FeMnO$_{6}$Y$_{2}$ (P2$_{1}$/c, #14)
functional: r2SCAN+U
energy of a vacancy of O in a face: 2.54 eV

nickel metavanadate (NiV$_{2}$O$_{6}$) (C2/m, #12), element: O
functional: r2SCAN+U
energy of a vacancy of O in a face: 3.82 eV